K2S2O4ClF [Pm, monoclinic], [100] axis strained uniaxially by -3% by GGA-PBEsol (remark: doubtful) → electron band mass 0.42 m0
Ge5S2SeTe2 [I4mm] by MS2 → electron band mass 0.21 m0